Computed values

Q: What does an independent-particle absorption spectrum (r2SCAN+rVV10, shifted to HSE06's gap) give for cubic perovskite CsSnF3?
A: The birefringence at 589 nm is 0.000, the refractive index at 589 nm is 2.09 and the theoretical height of the onset of absorption above the band gap is 0.01 eV.

Q: What does B3LYP give for Nb5W (Cmmm)?
A: The magnetic moment is 0.0 μB/atom.